According to LDA, AsIn<sub>2</sub>P [P3m1, No. 156] has a volume per atom of 26.1 Å³ per atom. At the PBEsol level, Cd<sub>3</sub>HgS<sub>2</sub>Se<sub>2</sub> [P3m1, No. 156] (-1% biaxial strain in the (0001) plane) shows a volume per atom of 26.4 Å³ per atom. At the rev-vdW-DF2 level, Cu<sub>2</sub>Sb<sub>2</sub>Sr [P4/nmm, No. 129] shows a volume per atom of 23.3 Å³ per atom. According to PBE, tungsten trisulphide [P6/mmm, No. 191] has a volume per atom of 28.0 Å³ per atom. At the r2SCAN level, AlAs<sub>4</sub>GaIn<sub>2</sub> [P-4m2, No. 115] shows a volume per atom of 25.5 Å³ per atom. According to PBE, NbO<sub>8</sub>ScSr<sub>4</sub> [C2/m, No. 12] has a volume per atom of 15.0 Å³ per atom. At the LDA level, O<sub>8</sub>Si<sub>2</sub>SnTi [P3, No. 143] (at 4.5 GPa) shows a volume per atom of 16.1 Å³ per atom. According to vdW-DF, thallium(I) triiodide [I4/mmm, No. 139] has a volume per atom of 45.8 Å³ per atom. According to PBE+rVV10L, Ge<sub>4</sub>Hf<sub>3</sub>Sn [P-43m, No. 215] has a volume per atom of 29.0 Å³ per atom. According to PBE, HfSnTi2O8 [P2] has a volume per atom of 13.0 Å³ per atom. According to r2SCAN, CsF<sub>3</sub>Ti [Pm-3m, No. 221] has a volume per atom of 16.1 Å³ per atom. According to PBE, HfZrN2 [P-6m2] has a volume per atom of 11.9 Å³ per atom.